{"formula": "Mn6InGa3Al2", "sg": "No. 8", "xc": "GGA-PBEsol", "DOS near EF (about ±0.4 eV) [states/eV per atom]": 0.558, "DOS spin polarization near EF [%]": -35.36, "maximum local spin moment [μ_B]": 2.501}
{"formula": "Mn4SiC2As", "sg": "P-6m2", "xc": "HSE", "remark": "not the ground state", "DOS near EF (about ±0.2 eV) [states/eV per atom]": 0.433, "DOS spin polarization near EF [%]": 6.03, "maximum local spin moment [μ_B]": 3.617}